Simulation summary

1. ordered K0.5Rb1.5NaIrBr6 (Cm, No. 8): r2SCAN minimum distance from Rb to its nearest neighbors 3.530 Å, distance from Rb to its farthest first-shell neighbor 3.752 Å